Computed values

HSE06 ΔSCF on r2SCAN+rVV10 geometries predicts that a Si atom (in Cl4Si2; bonded to 2 Cl and Si, and to O of the surface; one of 2 alike) of reacted Si2Cl6 (split into Cl4Si2 (on Cu and O) and 2 × Cl (on Cu)) on bare Cu2O(111) (coverage 0.81 per nm²) (remark: not checked against measurements; another termination may be more stable; the surface is metastable, as it has a lower form; other products may be lower; less sure, as electrons probably drifted into a level that the hole pulls down) has a Si 2p3/2 core-level shift (CLS) from the line of Si with bonds to 3 Cl and to Si in gas-phase Si2Cl6 of -2.01 eV.
PBEsol ΔSCF on r2SCAN+rVV10 geometries predicts that a Si atom (in H2ISi; bonded to 2 H and I, and to O of the surface) of reacted SiH2I2 (split into H2ISi (on O) and I (on In)) on bare bixbyite In2O3(111) (coverage 0.56 per nm²) (remark: not checked against measurements; other products may be lower) has a Si 2p3/2 core-level shift relative to Si bonded to 2 H and 2 I in gas-phase SiH2I2 of -0.67 eV.
r2SCAN ΔSCF on r2SCAN+rVV10 geometries gives a Si atom (bonded to 3 O and C) of intact adsorbed SiPh(OMe)3 on clean (110) surface of molybdenum (surface concentration Γ = 0.65 nm⁻²) (remark: not checked against measurements) a core-level Si 2p3/2 binding-energy shift (relative to Si bonded to 3 O and C in gaseous SiPh(OMe)3, after adding the adsorbate-free surface's work function) of 0.03 eV, an initial-state part of the Si 2p3/2 shift (relative to Si bonded to 3 O and C in gaseous SiPh(OMe)3, after adding the adsorbate-free surface's work function) of 2.16 eV and a final-state (screening) part of the Si 2p3/2 shift (relative to Si bonded to 3 O and C in gaseous SiPh(OMe)3, after adding the adsorbate-free surface's work function) of -2.13 eV.
r2SCAN ΔSCF on r2SCAN+rVV10 geometries gives a Si atom (bonded to 3 H and N, and to 2 Cu of the surface) of intact adsorbed SiH3(NEt2) on clean (111) surface of copper (surface concentration Γ = 1.14 nm⁻²) (remark: not checked against measurements) a core-level Si 2p3/2 binding-energy shift (relative to Si bonded to 3 H and N in gaseous SiH3(NEt2), after adding the adsorbate-free surface's work function) of -1.11 eV, an initial-state part of the Si 2p3/2 shift (relative to Si bonded to 3 H and N in gaseous SiH3(NEt2), after adding the adsorbate-free surface's work function) of 2.05 eV and a final-state (screening) part of the Si 2p3/2 shift (relative to Si bonded to 3 H and N in gaseous SiH3(NEt2), after adding the adsorbate-free surface's work function) of -3.16 eV.
HSE06 ΔSCF on r2SCAN+rVV10 geometries gives a Si atom (in SiH3; bonded to 3 H, and to N of the surface) of reacted Si2H6 (split into SiH2 (on N and Si), H (on Si) and SiH3 (on N and Si)) on bare β-Si3N4(0001) (coverage 0.67 per nm²) (remark: not checked against measurements; the surface is metastable, as it has a lower form; other products may be lower) a Si 2p3/2 core-level shift (CLS) from the line of Si with bonds to 3 H and to Si in gas-phase Si2H6 of 0.94 eV.
r2SCAN ΔSCF on r2SCAN+rVV10 geometries predicts that a Si atom (in C3H9Si; bonded to 3 C, and to F of the surface) of reacted SiMe3Cl (split into C3H9FSi (with F from the slab, with no bond to the surface) and Cl (on Zn)) on fluorinated wurtzite ZnO(0001), with 5.6 bridging F per nm² (surface concentration Γ = 0.92 nm⁻²) (remark: not checked against measurements; the slab has an unscreened polarization field; other products may be lower) has a Si 2p3/2 BE shift referenced to Si attached to 3 C and one Cl in chlorotrimethylsilane vapor of 0.17 eV, an initial-state component of the Si 2p3/2 core-level shift (CLS) with respect to Si bonded to 3 C and Cl in the free SiMe3Cl molecule of 0.88 eV and a final-state contribution to the Si 2p3/2 core-level shift vs. Si bonded to 3 C and Cl in gas-phase SiMe3Cl of -0.71 eV.
PBEsol ΔSCF on r2SCAN+rVV10 geometries gives a Si atom (in SiH3; bonded to 3 H, and to C of the surface) of reacted SiH4 (split into SiH3 (on C) and H (on Si)) on clean 4H-SiC (11-20) (surface concentration Γ = 0.93 nm⁻²) (remark: not checked against measurements; other products may be lower) an E_B(Si 2p3/2) − E_B(Si 2p3/2 of Si bonded to 4 H in gas-phase SiH4) of -0.70 eV.
r2SCAN ΔSCF on r2SCAN+rVV10 geometries predicts that a Si atom (bonded to H and 2 N, and to 2 Ru of the surface) of intact adsorbed SiH2(NEt2)2 on O-precovered Ru(0001) (0.25 ML, hcp sites, 2×2) (surface concentration Γ = 0.57 nm⁻²) (remark: not checked against measurements; partly dissociated, with a bond stretched by over 18%; at best metastable, as a reacted form is lower; a bond of the surface opens) has a core-level Si 2p3/2 binding-energy shift (relative to Si bonded to 2 H and 2 N in gaseous SiH2(NEt2)2, after adding the adsorbate-free surface's work function) of -0.31 eV, an initial-state part of the Si 2p3/2 shift (relative to Si bonded to 2 H and 2 N in gaseous SiH2(NEt2)2, after adding the adsorbate-free surface's work function) of 2.41 eV and a final-state (screening) part of the Si 2p3/2 shift (relative to Si bonded to 2 H and 2 N in gaseous SiH2(NEt2)2, after adding the adsorbate-free surface's work function) of -2.72 eV.
RPBE ΔSCF on r2SCAN+rVV10 geometries gives a Si atom (bonded to 4 O, and to W of the surface) of intact adsorbed Si(OEt)4 on clean (110) surface of tungsten (surface concentration Γ = 0.88 nm⁻²) (remark: not checked against measurements; partly dissociated, with a bond stretched by over 18%; at best metastable, as a reacted form is lower) a core-level Si 2p3/2 binding-energy shift (relative to Si bonded to 4 O in gaseous Si(OEt)4, after adding the adsorbate-free surface's work function) of -1.01 eV.
PBEsol ΔSCF on r2SCAN+rVV10 geometries predicts that a Si atom (bonded to O and 3 C) of intact adsorbed SiMe3(OMe) on bare Ge(100), with buckled dimers (p(2×2)) (coverage 0.78 per nm²) (remark: not checked against measurements) has a core-level Si 2p3/2 binding-energy shift (relative to Si bonded to O and 3 C in gaseous SiMe3(OMe)) of 0.12 eV.